DFT results

1. InPb2I5 [Fmmm], neutral vacancy on the Pb sublattice, 32-atom supercell: r2SCAN mean outward relaxation of the nearest neighbours around the defect -0.006 Å, displacement d_max of the most displaced host atom 0.836 Å
2. Ti4Nb4Si5Ge3 [Pm], neutral Nb vacancy (next to 4 Ge, 2 Nb, 4 Si and 2 Ti), 32-atom cell: r2SCAN mean outward relaxation of the nearest neighbours around the defect -0.053 Å, displacement d_max of the most displaced host atom 0.374 Å
3. CaPtGa [P-6m2], neutral vacancy on the Pt sublattice, 36-atom supercell: r2SCAN mean outward relaxation of the nearest neighbours around the defect 0.011 Å, displacement d_max of the most displaced host atom 0.051 Å
4. LaAg4Zn8 [C2/m], neutral vacancy on the Zn sublattice (site 4 of 4), 26-atom supercell: PBEsol mean outward relaxation of the nearest neighbours around the defect -0.033 Å, displacement d_max of the most displaced host atom 1.131 Å
5. Co2PtCu4Al3 [P3m1], neutral antisite Pt on the Al sublattice (11-fold site), 30-atom supercell: r2SCAN mean outward relaxation of the nearest neighbours around the defect -0.020 Å, displacement d_max of the most displaced host atom 0.203 Å
6. Ba2Pt3PdGe4 [P-4m2], neutral vacancy on the Pt sublattice (4-fold site), 30-atom supercell: r2SCAN mean outward relaxation of the nearest neighbours around the defect 0.096 Å, displacement d_max of the most displaced host atom 0.159 Å
7. Ta5WC6 [C2/m], neutral Ta vacancy (site 2 of 3), 36-atom cell: r2SCAN mean outward relaxation of the nearest neighbours around the defect 0.015 Å, displacement d_max of the most displaced host atom 0.175 Å
8. FeCoNi2 [P-3m1], neutral vacancy on the Fe sublattice, 36-atom supercell: r2SCAN mean outward relaxation of the nearest neighbours around the defect -0.042 Å, displacement d_max of the most displaced host atom 0.060 Å
9. Au12AgIn3 [Amm2], neutral vacancy on the Au sublattice (site 2 of 6), 32-atom supercell: r2SCAN mean outward relaxation of the nearest neighbours around the defect -0.062 Å, displacement d_max of the most displaced host atom 0.138 Å
10. Zr2Pt3NiSi4 [P-4m2], neutral vacancy on the Ni sublattice, 40-atom supercell: r2SCAN mean outward relaxation of the nearest neighbours around the defect -0.104 Å, displacement d_max of the most displaced host atom 0.106 Å
11. ordered In0.125Ga0.625Al0.25N [C222], neutral antisite Ga on the Al sublattice, 32-atom supercell: HSE06 mean outward relaxation of the nearest neighbours around the defect 0.051 Å, displacement d_max of the most displaced host atom 0.051 Å
12. Ga2AlP2As [P3m1], neutral antisite P on the As sublattice (next to 1 Al and 3 Ga), 36-atom supercell: r2SCAN mean outward relaxation of the nearest neighbours around the defect -0.061 Å, displacement d_max of the most displaced host atom 0.066 Å
13. Ca2Ni3CuGa4 [P-4m2], neutral Ni vacancy (5-fold site), 30-atom cell: r2SCAN mean outward relaxation of the nearest neighbours around the defect -0.009 Å, displacement d_max of the most displaced host atom 0.222 Å
14. Hf4Zr2C3N3 [Pmm2], neutral vacancy on the Hf sublattice (site 1 of 4), 24-atom supercell: r2SCAN mean outward relaxation of the nearest neighbours around the defect 0.110 Å, displacement d_max of the most displaced host atom 0.138 Å
15. ordered Ga0.5Al0.5P0.25As0.75 [Fmm2], neutral vacancy on the Al sublattice, 40-atom supercell: r2SCAN mean outward relaxation of the nearest neighbours around the defect -0.169 Å, displacement d_max of the most displaced host atom 0.248 Å
16. AgRhF5 [C2/c], neutral vacancy on the F sublattice (site 3 of 3), 28-atom supercell: r2SCAN mean outward relaxation of the nearest neighbours around the defect -0.085 Å, displacement d_max of the most displaced host atom 1.109 Å
17. MnFe6CoB4 [Cmm2], neutral antisite Co on the Fe sublattice (next to 4 B, 1 Co, 7 Fe and 3 Mn), 36-atom supercell: r2SCAN mean outward relaxation of the nearest neighbours around the defect -0.003 Å, displacement d_max of the most displaced host atom 0.033 Å
18. Zr4GeP2 [P2_1/m], neutral vacancy on the P sublattice, 28-atom supercell: r2SCAN mean outward relaxation of the nearest neighbours around the defect -0.042 Å, displacement d_max of the most displaced host atom 0.249 Å
19. Al2SnO5 [Cmcm], neutral Sn vacancy, 48-atom cell: HSE06 mean outward relaxation of the nearest neighbours around the defect 0.094 Å, displacement d_max of the most displaced host atom 0.193 Å
20. ordered HfS0.5Te1.5 [C2/m], neutral vacancy on the S sublattice, 36-atom supercell: r²SCAN+D3(BJ) mean outward relaxation of the nearest neighbours around the defect 0.433 Å, displacement d_max of the most displaced host atom 0.481 Å
21. K3B6O10Cl [R3m], neutral O vacancy (site 1 of 3), 60-atom cell: HSE06 mean outward relaxation of the nearest neighbours around the defect -0.039 Å, displacement d_max of the most displaced host atom 0.052 Å
22. In3NPSb [Cm], neutral vacancy on the In sublattice (site 5 of 6), 36-atom supercell: r2SCAN (remark: doubtful: the result may have an error that comes from the set-up or the analysis) mean outward relaxation of the nearest neighbours around the defect 0.501 Å
23. InAu2Bi [Pmmn], neutral vacancy on the In sublattice, 32-atom supercell: r2SCAN mean outward relaxation of the nearest neighbours around the defect 0.053 Å, displacement d_max of the most displaced host atom 0.126 Å
24. ordered In0.25Ga0.25Al0.5P [I-42m], neutral antisite Ga on the Al sublattice, 40-atom supercell: r2SCAN mean outward relaxation of the nearest neighbours around the defect -0.001 Å, displacement d_max of the most displaced host atom 0.004 Å